DFT results

Within r2SCAN+rVV10, MnTaNb2S6 in P21 is found to have a volume of 18.6 Å³/atom.

Within r2SCAN+U, Ni5PtO8 in Immm is found to have a density of 7.03 g/cm³ and an energy above competing phases of 23 meV/atom.

Ta2Se5 in P21/m (NM calculation) was studied in r2SCAN+rVV10, where its density equals 7.85 g/cm³, its cohesive energy equals 5.13 eV/atom and its states at Fermi level equals 0.191 per eV per atom.

Within HSE06, LiBa3RuIrO9 in P63mc is found to have a largest atomic moment of 1.41 μB, a magnetisation of 0.00 T and a lead of parallel spins over the best other order of -63 meV per magnetic atom.

BaPdAl2O5 in C2 was studied in r2SCAN, where its net magnetic moment equals 0.00 μB/atom.

SnSi5 in P3m1 was studied in r2SCAN, where its volume equals 21.5 Å³/atom.

Cu5FeSc2Ga3AlO13 in P3m1 was studied in r2SCAN+U, where its volume equals 11.3 Å³/atom.

As2TeS2 in P-1 was studied in r2SCAN+rVV10, where its calculated least direct gap equals 1.34 eV.

Pt2CuGa in P4/mmm was studied in r2SCAN, where its volume equals 14.0 Å³/atom.

Within r2SCAN, the FeNi3(10-10) surface in P63/mmc is found to have a work function of 4.58 eV.

β-SrCN2 was studied in r2SCAN, where its formation energy equals -0.98 eV/atom. Experiment gives SrCN2 (phase not stated) a formation enthalpy of -72.5 kcal/mol (298 K).

Ba2(AsO4)F in C2/m was studied in r2SCAN+rVV10, where its density equals 5.49 g/cm³, its energy above competing phases equals 16 meV/atom and its cohesive energy equals 5.35 eV/atom.

CoTa2O7 in C2/m was studied in r2SCAN+U+rVV10, where its formation energy equals -2.45 eV/atom.

ZnFeO2 in Pca21 was studied in r2SCAN+U, where its net magnetic moment equals 0.00 μB/atom.

Within r2SCAN, Tl2Sn2TaO5 in Cmmm is found to have a formation energy of -1.57 eV/atom.

HgTeS3 in P21 was studied in r2SCAN, where its mass that the first step takes up as O2 equals 13.2 %.

Within r2SCAN+rVV10, MoSn3As6 in R-3m is found to have a density of 6.53 g/cm³, an energy above competing phases of 172 meV/atom, a cohesive energy of 3.45 eV/atom and a states at Fermi level of 0.33 per eV per atom.

Within r2SCAN+rVV10, ScSb3Te6 in C2/m is found to have a density of 6.02 g/cm³, an energy above competing phases of 0 meV/atom and a cohesive energy of 3.22 eV/atom.

Within r2SCAN, Al2Sn2O5 in P2/c is found to have a net magnetic moment of 0.00 μB/atom.

Within r2SCAN+rVV10, ordered In0.5Al0.5N in P3m1 (NM calculation) is found to have a formation energy of -0.79 eV/atom.

Bi2SnO6 in P-1 was studied in r2SCAN, where its formation energy equals -1.33 eV/atom.

AuScTe3 in P1 was studied in r2SCAN+rVV10, where its volume equals 28.3 Å³/atom.

Within r2SCAN+U, spinel CoFe2O4 is found to have a net moment per magnetic atom with spins free to turn of 2.33 μB.

Within r2SCAN+U, Cr3O5 in C2/c is found to have a net magnetic moment of 1.00 μB/atom.

antiperovskite Er3InC was studied in r2SCAN, where its shear modulus equals 75.7 GPa and its Young's modulus equals 177 GPa.

Within PBEsol, Co2PdS4 in R3m is found to have a net magnetic moment of 0.00 μB/atom.

The (001) surface of YMn2AlGe in I4mm was studied in r2SCAN, where its surface energy equals 1.61 J/m2.

MnAl3 in I4/mmm (double counting: fixed, bands: r2scan, kelvin: 600) was studied in r2SCAN+DMFT at 600 K with a fixed double counting, paramagnetic, where its paramagnet's gap by DMFT equals 0.0 eV, its paramagnet's largest lasting local moment along one axis by DMFT equals 1.56 μB and its largest instantaneous local moment along one axis by DMFT equals 2.32 μB. In the lab, MnAl3 (phase not stated) shows a band gap of 0 eV (metallic, no gap).

HfMo2O6 in P21 was studied in r2SCAN, where its formation energy equals -2.59 eV/atom.

The (101) surface of TiMo2Mn2Ru4Zn2Sb in I4/mmm was studied in r2SCAN, where its work function equals 4.47 eV.

Within PBEsol, the MnFe2B(111) surface in Pnma is found to have a work function of 4.23 eV.

SrMg2Ge in P4/nmm was studied in r2SCAN, where its density equals 3.02 g/cm³, its energy above competing phases equals 203 meV/atom, its cohesive energy equals 2.55 eV/atom and its states at Fermi level equals 0.30 per eV per atom.